Computed values

Formula  Space group  Functional  Result
Br2FNp  R3m, no. 160  r2SCAN+rVV10  Np-site μ_spin magnitude (incl. SOC) 3.37 μ_B; total spin moment M_spin with spin–orbit coupling (SOC) 3.88 μB per formula unit
Bi2FeO8Sb  Cmmm, no. 65  r²SCAN  Fe-site μ_spin magnitude (incl. SOC) 3.71 μ_B
BrH2Pu  R-3m, no. 166  r2SCAN+rVV10  Pu-site μ_spin magnitude (incl. SOC) 4.03 μ_B
Ce3IBr7  P3m1  r2SCAN+rVV10  Ce-site μ_spin magnitude (incl. SOC) 1.26 μ_B; total spin moment M_spin with spin–orbit coupling (SOC) 3.96 μB per formula unit
sodium uranium bromide NaUBr4  C2/m, no. 12  r2SCAN+rVV10  U-site μ_spin magnitude (incl. SOC) 2.64 μ_B; total spin moment M_spin with spin–orbit coupling (SOC) 2.90 μB per formula unit
Ba3Mn2WO9  P-3m1  r²SCAN  Mn-site μ_spin magnitude (incl. SOC) 3.41 μ_B; total spin moment M_spin with spin–orbit coupling (SOC) 8.00 μB per formula unit
Cs2Pt(NO3)5  P3221  r²SCAN  Pt-site μ_spin magnitude (incl. SOC) 0.49 μ_B; total spin moment M_spin with spin–orbit coupling (SOC) 0.99 μB per formula unit
chromium tantalum sulfide CrTa2S6  C2/m, no. 12  r2SCAN+rVV10  Cr-site μ_spin magnitude (incl. SOC) 2.55 μ_B; total spin moment M_spin with spin–orbit coupling (SOC) 2.63 μB per formula unit
Cl7Mo2O2Tl  Pmmn, no. 59  r2SCAN+U+rVV10  Mo-site μ_spin magnitude (incl. SOC) 0.40 μ_B
MnSnS4  P2/m  r2SCAN+rVV10  Mn-site μ_spin magnitude (incl. SOC) 3.10 μ_B
Ba2NiReO6  Fm-3m  r²SCAN  Ni-site μ_spin magnitude (incl. SOC) 1.70 μ_B; Re-site μ_spin magnitude (incl. SOC) 0.46 μ_B; total spin moment M_spin with spin–orbit coupling (SOC) 2.95 μB per formula unit
CrSnO4  Cmmm  r²SCAN  Cr-site μ_spin magnitude (incl. SOC) 1.85 μ_B; total spin moment M_spin with spin–orbit coupling (SOC) 2.00 μB per formula unit
UAs  Pm-3m  r²SCAN  U-site μ_spin magnitude (incl. SOC) 2.46 μ_B; As-site μ_spin magnitude (incl. SOC) 0.19 μ_B; total spin moment M_spin with spin–orbit coupling (SOC) 2.89 μB per formula unit
FeO6PdTe  P4_2nm, no. 102  r2SCAN+U  Fe-site μ_spin magnitude (incl. SOC) 3.95 μ_B; Pd-site μ_spin magnitude (incl. SOC) 0.51 μ_B; total spin moment M_spin with spin–orbit coupling (SOC) 4.00 μB per formula unit
bismuth iron oxide Bi2FeO6  P4_2/mnm, no. 136  r²SCAN  Fe-site μ_spin magnitude (incl. SOC) 3.71 μ_B
BaFeO6Te  C2, no. 5  r²SCAN  Fe-site μ_spin magnitude (incl. SOC) 3.12 μ_B
bismuth iron oxide BiFeO4  I4_1md, no. 109  r²SCAN  Fe-site μ_spin magnitude (incl. SOC) 3.84 μ_B
Ba3Mn2IrO9  R-3m  r²SCAN  Mn-site μ_spin magnitude (incl. SOC) 2.46 μ_B
CdNpO8Te2  C2/m, no. 12  r2SCAN+rVV10  Np-site μ_spin magnitude (incl. SOC) 0.75 μ_B
yttrium uranium selenide YUSe4  C2/m, no. 12  r2SCAN+rVV10  U-site μ_spin magnitude (incl. SOC) 1.22 μ_B
chromium neptunium selenide CrNpSe4  P2/m, no. 10  r2SCAN+rVV10  Cr-site μ_spin magnitude (incl. SOC) 2.84 μ_B; Np-site μ_spin magnitude (incl. SOC) 2.53 μ_B; Se-site μ_spin magnitude (incl. SOC) 0.17 μ_B
protactinium titanium chloride PaTiCl6  C2/m, no. 12  r2SCAN+U+rVV10  Pa-site μ_spin magnitude (incl. SOC) 0.92 μ_B; Ti-site μ_spin magnitude (incl. SOC) 1.49 μ_B; total spin moment M_spin with spin–orbit coupling (SOC) 2.93 μB per formula unit
manganese tantalum sulfide MnTaS4  C2/m, no. 12  r2SCAN+rVV10  Mn-site μ_spin magnitude (incl. SOC) 3.53 μ_B; total spin moment M_spin with spin–orbit coupling (SOC) 3.84 μB per formula unit
copper platinum oxide CuPt3O8  R-3m, no. 166  r2SCAN+rVV10  Cu-site μ_spin magnitude (incl. SOC) 0.90 μ_B
nickel palladium telluride NiPdTe2  Immm, no. 71  r2SCAN+rVV10  Ni-site μ_spin magnitude (incl. SOC) 0.60 μ_B; Pd-site μ_spin magnitude (incl. SOC) 0.19 μ_B
trirutile CuO6Ta2  -  r²SCAN  Cu-site μ_spin magnitude (incl. SOC) 0.72 μ_B; total spin moment M_spin with spin–orbit coupling (SOC) 1.00 μB per formula unit
BaIr intermetallic  R-3m, no. 166  r2SCAN+rVV10  Ir-site μ_spin magnitude (incl. SOC) 0.48 μ_B; total spin moment M_spin with spin–orbit coupling (SOC) 0.83 μB per formula unit
CoEu2O14S2Te2  P-1, no. 2  r²SCAN  Eu-site μ_spin magnitude (incl. SOC) 6.33 μ_B; total spin moment M_spin with spin–orbit coupling (SOC) 12.95 μB per formula unit
half-Heusler MnNiSb  F-43m  r²SCAN  Mn-site μ_spin magnitude (incl. SOC) 3.88 μ_B; Ni-site μ_spin magnitude (incl. SOC) 0.18 μ_B; total spin moment M_spin with spin–orbit coupling (SOC) 4.06 μB per formula unit
indium neptunium fluoride In2NpF4  P-1, no. 2  r2SCAN+rVV10  Np-site μ_spin magnitude (incl. SOC) 3.12 μ_B
LiPu3Br8  R-3m  r2SCAN+rVV10  Pu-site μ_spin magnitude (incl. SOC) 5.12 μ_B; total spin moment M_spin with spin–orbit coupling (SOC) 16.58 μB per formula unit
Ce2I2Si  P-3m1, no. 164  r2SCAN+rVV10  Ce-site μ_spin magnitude (incl. SOC) 0.91 μ_B